Computed values

an O vacancy with added N near the interface of amorphous HfO2 on amorphous InGa3Zn2O8, 2.5 Å into the amorphous InGa3Zn2O8 from interface 1 by r2SCAN (remark: one site in one model; the glass itself may hold the carrier; includes a wider rearrangement of the stack; its depth differs with its charge; the same calculation in HSE06 missed its lab check) → +5/+4 CTL referenced to the VBM of amorphous InGa3Zn2O8 0.18 eV